Calculated properties

joséite-A (Bi₄TeS₂) was studied in r2SCAN+D4, where its bulk modulus equals 36 GPa.
rhombohedral Mg4 Se3 Te1 (R3m, No. 160) was studied in Boltzmann equation in r2SCAN+rVV10, where its share of the lattice thermal conductivity that is tunnelling between modes at 300 K by the Boltzmann equation in r2SCAN equals 1.05 %, its ratio of the best direction's lattice thermal conductivity to the worst's at 300 K by the Boltzmann equation in r2SCAN equals 1.58, its lattice thermal conductivity in its worst direction at 300 K by the Boltzmann equation in r2SCAN equals 8.29 W/(m K), its mean width of the phonons, as a share of their frequency, at 300 K by the Boltzmann equation in r2SCAN equals 0.76 % and its mean lattice thermal conductivity in r2SCAN with dispersion forces at 300 K equals 11.5 W/(m K).
Within r2SCAN+rVV10, monoclinic Ba3 Cd2 P4 (C2/m, No. 12) is found to have a net magnetic moment of 0.00 μB per atom.
La2C2Te (C2/c) was studied in DFT-HSE06, where its volume equals 23.7 Å³ per atom.